Within DFT-HSE06, Li on Ga's site next to interstitial Be in wurtzite GaN (P63mc) (remark: Li_Ga–Be_i(0) can rearrange into a lower defect; Li_Ga–Be_i(0) is lower with its parts further apart; Li_Ga–Be_i can rearrange into a lower defect) is found to have a complex binding energy ((Li_{Ga}–Be_{i})^× from Li_{Ga}′′ + Be_{i}^••, positive = bound) of 3.74 eV.